Calculated properties

formula  symmetry  method  Drude plasma energy ħΩ_p [eV]  rms Fermi velocity ⟨v_F²⟩^(1/2) [×10⁵ m/s]  ρλ [×10⁻¹⁶ Ω m²]  lowest plasma frequency ωp [eV]  highest plasma frequency ωp in any direction [eV]  figure of merit ρλ along the optimal transport axis [×10⁻¹⁶ Ω m²]
SnCrO₂  R3̄m  r²SCAN+U  6.67  15.4  17.0  0.85  8.15  11.4
Ni₈GeSi₂  Immm  r2SCAN  3.45  3.42  15.0  2.81  3.86  11.7
CaYPd6  P-6m2  r2SCAN  3.78  4.81  19.1  3.75  3.84  15.9
CePt2GaSi  P4/nmm  r2SCAN  3.71  4.01  15.5  2.34  4.23  12.2
In₅Mg₆Sr₃  Immm  r2SCAN  3.41  4.85  23.4  2.37  3.85  18.7
Mo₈W₂Sc  C2/m  r2SCAN  5.33  5.87  10.9  4.62  5.66  9.84
ScLaSe₂  R3m  r2SCAN  2.13  3.59  41.0  1.69  2.31  36.0
Ir₄MgSi₆  I4̄2m  r2SCAN  3.22  7.44  36.0  1.69  3.76  26.3